crystal, case, method, remark, result
"slab model of the tetragonal HfO2 (112) surface (P42/nmc, free-standing, 8 cation layers)", "indexed on a 3.6 × 3.6 × 5.2 Å cell, with 1 × (O added as a peroxide) on each face per 36 Å² cell", PBEsol on r2SCAN+rVV10 geometries, not checked against measurements, absolute value of the vacuum-level discontinuity across the film 0.00 eV
polar orthorhombic (Pca21) ZrO2 with La on 3.12% of the cation sites and V on 3.12% of the cation sites, "stress-free, one quasi-random Zr30LaVO64 cell, uniform polarization reversal through the tetragonal structure", r2SCAN+rVV10, not checked against measurements, "polarization switching barrier 19.9 meV per formula unit; ΔE(reversed − initial), same dopant site occupancy -9.6 meV per formula unit; Ps = ΔP/2 along the c axis 47.3 μC/cm2"